DFT results

gas-phase reaction MoF6 + SiH4 → MoHF5 + SiH3F | transition-state theory on ωB97M(2)//PBE0-D3(BJ) (remark: not checked against measurements) | log10 of the rate per molecule in s⁻¹ under 100 Pa of the co-reactant (200 °C): -8.1 | log10 of the rate per molecule in s⁻¹ under 100 Pa of the co-reactant (300 °C): -6.2 | log10 of the rate per molecule in s⁻¹ under 100 Pa of the co-reactant (400 °C): -4.8
gas-phase reaction Sc(OiPr)3 + NH3 → Sc(NH2)(OiPr)2 + iPrOH | transition-state theory on CCSD(T)//PBE0-D3(BJ) (remark: not checked against measurements; the saddle lies below the separated products; the reactants first form a complex; the barrier from the reactants' complex may be much higher) | log10 of the rate per molecule in s⁻¹ under 100 Pa of the co-reactant (200 °C): -0.4 | log10 of the rate per molecule in s⁻¹ under 100 Pa of the co-reactant (300 °C): 1.2 | log10 of the rate per molecule in s⁻¹ under 100 Pa of the co-reactant (400 °C): 2.3
the gas-phase reaction Ir(EtCp)(C2H4)2 + NH3 → Ir(NH2)(C2H4)2 + EtCpH | transition-state theory on CCSD(T)//PBE0-D3(BJ) (remark: not checked against measurements; the saddle lies below the separated products; the barrier from the reactants' complex may be much higher) | log10 of the rate per molecule in s⁻¹ under 100 Pa of the co-reactant (200 °C): -16.7 | log10 of the rate per molecule in s⁻¹ under 100 Pa of the co-reactant (300 °C): -13.5 | log10 of the rate per molecule in s⁻¹ under 100 Pa of the co-reactant (400 °C): -11.2
the gas-phase reaction SnBr4 + NH3 → SnBr3(NH2) + HBr | transition-state theory on ωB97M-V//PBE0-D3(BJ) (remark: not checked against measurements; the saddle lies below the separated products; the barrier from the reactants' complex may be much higher) | log10 of the rate per molecule in s⁻¹ under 100 Pa of the co-reactant (200 °C): -5.0 | log10 of the rate per molecule in s⁻¹ under 100 Pa of the co-reactant (300 °C): -3.6 | log10 of the rate per molecule in s⁻¹ under 100 Pa of the co-reactant (400 °C): -2.5
gas-phase reaction Mg(NMe2)2 + NH3 → Mg(NH2)(NMe2) + HNMe2 | transition-state theory on PBE0-D3(BJ) (remark: not checked against measurements; the saddle lies below the separated products; the reactants first form a complex; the barrier from the reactants' complex may be much higher; at the collision or kT/h limit) | log10 of the rate per molecule in s⁻¹ under 100 Pa of the co-reactant (400 °C): 6.9
gas-phase reaction SnI4 + NH3 → SnI3(NH2) + HI | transition-state theory on ωB97M-V (remark: not checked against measurements; the saddle lies below the separated products; the barrier from the reactants' complex may be much higher) | log10 of the rate per molecule in s⁻¹ under 100 Pa of the co-reactant (200 °C): -6.3 | log10 of the rate per molecule in s⁻¹ under 100 Pa of the co-reactant (300 °C): -4.6 | log10 of the rate per molecule in s⁻¹ under 100 Pa of the co-reactant (400 °C): -3.4
gas-phase reaction Ga(dmap) + H2O → Ga(OH) + Hdmap, dmap: 1-dimethylamino-2-propoxo | transition-state theory on ωB97M-V//PBE0-D3(BJ) (remark: not checked against measurements; the saddle lies below the separated products; the reactants first form a complex; the barrier from the reactants' complex may be much higher) | log10 of the rate per molecule in s⁻¹ under 100 Pa of the co-reactant (200 °C): 3.2 | log10 of the rate per molecule in s⁻¹ under 100 Pa of the co-reactant (300 °C): 3.0 | log10 of the rate per molecule in s⁻¹ under 100 Pa of the co-reactant (400 °C): 2.9
gas-phase reaction B(OEt)3 + H2S → B(OEt)2(SH) + EtOH | transition-state theory on ωB97M(2)//PBE0-D3(BJ) (remark: not checked against measurements; the barrier from the reactants' complex may be much higher) | log10 of the rate per molecule in s⁻¹ under 100 Pa of the co-reactant (200 °C): -10.9 | log10 of the rate per molecule in s⁻¹ under 100 Pa of the co-reactant (300 °C): -8.6 | log10 of the rate per molecule in s⁻¹ under 100 Pa of the co-reactant (400 °C): -6.9
gas-phase reaction PtCp2 + H2O → PtCp(OH) + CpH | transition-state theory on PBE0-D3(BJ) (remark: not checked against measurements; the saddle lies below the separated products; the barrier from the reactants' complex may be much higher) | log10 of the rate per molecule in s⁻¹ under 100 Pa of the co-reactant (200 °C): -4.4 | log10 of the rate per molecule in s⁻¹ under 100 Pa of the co-reactant (300 °C): -2.2 | log10 of the rate per molecule in s⁻¹ under 100 Pa of the co-reactant (400 °C): -1.4
gas-phase reaction Sn(OEt)4 + HF → SnF(OEt)3 + EtOH | transition-state theory on ωB97M-V//PBE0-D3(BJ) (remark: not checked against measurements; the saddle lies below the separated products; the reactants first form a complex; the barrier from the reactants' complex may be much higher) | log10 of the rate per molecule in s⁻¹ under 100 Pa of the co-reactant (200 °C): 6.2 | log10 of the rate per molecule in s⁻¹ under 100 Pa of the co-reactant (300 °C): 5.5 | log10 of the rate per molecule in s⁻¹ under 100 Pa of the co-reactant (400 °C): 5.1
gas-phase reaction Mo(NtBu)2(NMe2)2 + SiH4 → Mo(NtBu)2H(NMe2) + SiH3(NMe2) | transition-state theory on ωB97M-V (remark: not checked against measurements; a lower saddle may have been missed) | log10 of the rate per molecule in s⁻¹ under 100 Pa of the co-reactant (200 °C): -4.1 | log10 of the rate per molecule in s⁻¹ under 100 Pa of the co-reactant (300 °C): -3.2 | log10 of the rate per molecule in s⁻¹ under 100 Pa of the co-reactant (400 °C): -2.5
gas-phase reaction SiMeCl3 + NH3 → SiMeCl2(NH2) + HCl | transition-state theory on ωB97M-V//PBE0-D3(BJ) (remark: not checked against measurements; the barrier from the reactants' complex may be much higher) | log10 of the rate per molecule in s⁻¹ under 100 Pa of the co-reactant (200 °C): -3.7 | log10 of the rate per molecule in s⁻¹ under 100 Pa of the co-reactant (300 °C): -2.6 | log10 of the rate per molecule in s⁻¹ under 100 Pa of the co-reactant (400 °C): -1.9
the gas-phase reaction LaCp3 + HF → LaCp2F + CpH | transition-state theory on ωB97M-V//PBE0-D3(BJ) (remark: not checked against measurements; the saddle lies below the separated products; the reactants first form a complex; the barrier from the reactants' complex may be much higher) | log10 of the rate per molecule in s⁻¹ under 100 Pa of the co-reactant (200 °C): 5.1 | log10 of the rate per molecule in s⁻¹ under 100 Pa of the co-reactant (300 °C): 4.8 | log10 of the rate per molecule in s⁻¹ under 100 Pa of the co-reactant (400 °C): 4.6
the gas-phase reaction AlHMe2 + HF → AlMe2F + H2 | transition-state theory on ωB97M(2)//ωB97M-V (remark: not checked against measurements; the reactants first form a complex; the barrier from the reactants' complex may be much higher) | log10 of the rate per molecule in s⁻¹ under 100 Pa of the co-reactant (200 °C): 6.5 | log10 of the rate per molecule in s⁻¹ under 100 Pa of the co-reactant (300 °C): 5.9 | log10 of the rate per molecule in s⁻¹ under 100 Pa of the co-reactant (400 °C): 5.4
gas-phase reaction Sn(NMe2)4 + H2S → Sn(NMe2)3(SH) + HNMe2 | transition-state theory on ωB97M-V//PBE0-D3(BJ) (remark: not checked against measurements; the reactants first form a complex; the barrier from the reactants' complex may be much higher) | log10 of the rate per molecule in s⁻¹ under 100 Pa of the co-reactant (200 °C): 3.2 | log10 of the rate per molecule in s⁻¹ under 100 Pa of the co-reactant (300 °C): 3.2 | log10 of the rate per molecule in s⁻¹ under 100 Pa of the co-reactant (400 °C): 3.2
gas-phase reaction MoCpEt(CO)3 + NH3 → MoCp(NH2)(CO)3 + C2H6 | transition-state theory on r²SCAN-D4//PBE0-D3(BJ) (remark: not checked against measurements; the barrier from the reactants' complex may be much higher) | log10 of the rate per molecule in s⁻¹ under 100 Pa of the co-reactant (200 °C): -20.0 | log10 of the rate per molecule in s⁻¹ under 100 Pa of the co-reactant (300 °C): -15.9 | log10 of the rate per molecule in s⁻¹ under 100 Pa of the co-reactant (400 °C): -13.1